DFT results

Within DFT-LDA, MoCoSi (F-43m) is found to have a net spin moment of 0.00 Bohr magnetons per atom.

Within r2SCAN meta-GGA, tetragonal Pt<sub>3</sub>AgZn<sub>2</sub> (#123) is found to have an average DOS within approximately ±0.4 eV of the Fermi level of 0.278 states/eV per atom.